Computed values

IrAl (Pm3̄m, #221), Br at a vacancy trap on the Ir sublattice, bromine with 8 Al and 5 Ir in its coordination shell; PBEsol on rescaled r2SCAN geometries (remark: not checked against measurements; the real crystal is probably full of vacancies, unlike this ideal one; the small cell strains the interstitial, raising its energy); binding energy E_b between the vacancy and the Br interstitial (zero-point vibrations omitted, positive if binding is favourable): 5.40 eV; trapping energy of interstitial bromine at the vacancy (positive if trapping is favourable, including r2SCAN zero-point energy): 5.43 eV
the aqueous cleavage of the Si-O bond of Si(CH3)2-O in the ring Si(CH3)2O(SiH2O)3 (a cluster model of a low-k organosilicate) by water (helped by H3PO4), 3 further explicit waters, etchant at 1 mol/L, direct path with no adduct; ωB97M-V/C-PCM//B3LYP-D4 (remark: this method missed its lab check; the change with temperature is unreliable); per-bond log10 TST rate (rate in s⁻¹) for 1 M etchant at T = 80 °C: -5.4; per-bond log10 TST rate (rate in s⁻¹) for 1 M etchant at T = 160 °C: -3.8
Ta₂AlC (P6₃/mmc, #194), F at a vacancy trap on the Al sublattice, F coordination: 2 Al + 2 Ta, incl. E_f(V_Al) vs. elemental Al, F source: HF, H₂ released; r2SCAN (remark: not checked against measurements); E_sol (no ZPE): 2.17 eV; E_sol (with ZPE): 2.11 eV
wurtzite AlN (P63mc), C on N's site next to a vacancy of Al, net spin 0 μB at charge 0 and 1 μB at charge -1, in a metastable form at charge -1; HISS (remark: it has rearranged away from the named sites; one charge is never the lowest (negative U); the same atoms are lower as another defect); mass-weighted structural difference ΔQ = (Σ m_i ΔR_i²)^½ between charge states 0 and -1: 1.14 amu^½ Å; largest shift in atomic position between the relaxed 0 and -1 charge states: 0.12 angstrom
aluminum arsenide (F4̄3m, #216), Be_Al at the Al core of the 90° Shockley partial dislocation, Burgers vector 1/6⟨112⟩, line along ⟨110⟩, glide plane (111), core structure: glide set, with the double-period reconstruction, one defect per 16.1 Å of line; HSE06 on r2SCAN geometries (remark: the same calculation in r2SCAN missed its lab check in Si; includes the potential of a charged line, which depends on the cell); binding energy to the dislocation (positive = attractive) at a Fermi level 0.94 eV above the VBM: 1.03 eV; binding energy to the dislocation (positive = attractive) at a Fermi level 1.68 eV above the VBM: -0.26 eV
theta-aluminum oxide (C2/m, #12), missing aluminum atom adjacent to a nitrogen dopant on an oxygen site (v(Al)–N(O)), charge 0, spin 1, on the Al site with 4 O at a mean 1.77 Å and the O site with 3 Al at a mean 1.83 Å, about Cs symmetry, nucleus: N with 1 O at 1.27 Å and 1 Al at 2.30 Å, part of the defect and with the most spin; HSE06; PAW-sphere p spin population of the atom: 0.986 electrons
a-InGaZnO (In:Ga:Zn = 2:1:2), Ga atom (bonded to 4 O; 3.36 Å from the defect) at an O vacancy (charge 0; the missing O was bonded to 2 Ga and 1 Zn; nearest metals Ga at 1.3 Å, Zn at 1.9 Å, Ga at 2.7 Å, Zn at 2.8 Å and In at 3.4 Å); r2SCAN (remark: such values missed their lab check; a learned potential made the glass; includes a lasting rearrangement of the glass); ⁷¹Ga NMR quadrupolar coupling parameter C_Q: -18.6 MHz; electric field gradient asymmetry parameter: 0.27
H-capped Si₀.₅Ge₀.₅(100)-(2×1) (one H per dimer atom) after uptake of 3.3 HCl per nm², removal of one surface atom as SiCl4(g), surface unit cell of 1.23 nm²; RPBE//r2SCAN+rVV10 (remark: not checked against measurements; a rebuilt layer, which a real surface needn't reach; an upper bound; one random arrangement of the alloy); energy cost of removal at the easiest site found, with any ligands abstracted from the surface: 0.96 eV